{"formula": "C2H2 adsorbed on the bare (0001) facet of Ru", "case": "adsorbed as the whole molecule, 0.99 per square nanometre", "xc": "r²SCAN+rVV10", "remark": "some Bader basins are ill defined", "net Bader charge on the adsorbate [e]": -0.71}